Simulation summary

When Nb₂O₅ in Pmm2 ((010) plane strained biaxially by +1%) is calculated with PBEsol, the harmonic average of the effective mass of holes over crystal directions is 1.915 m_0, the total energy per atom referenced to zero strain is 3.349 meV atom⁻¹ and the average in-plane normal stress (+ tensile, − compressive) is 4.678 GPa. When Si in C2/m is calculated with B3LYP, the calculated electronic band gap is 1.43 eV. In experiments on Si (α), the band gap is 1.1 eV.